Simulation summary

rhombohedral Zr4HfCN4 (R-3m), +3% uniaxial deformation along [0001] by DFT (LDA) → length of lattice vector a 3.185 angstrom, unit-cell parameter c 40.53 angstrom, density 8.552 g/cm³, ⟨dNN⟩ 2.266 angstrom, shortest Hf–neighbor distance in the first coordination shell 2.242 angstrom, maximum first-shell Hf–neighbour separation r_max 2.242 angstrom
Ru2CoAgAl4 (R-3m) by SevenNet-0 (machine-learned potential) → E_f -0.51 eV/atom